Computed values

Compound, System, Method, Remark, Energy of the heaped or upright form less the flat-lying form [eV]
4-atom Zn cluster on bare Ti-terminated TiN(111), no chemical reaction with the support, r2SCAN+rVV10, "this method missed its lab check; a larger cell may hold a lower, longer shape; the slab's magnetism may be an artefact", 1.02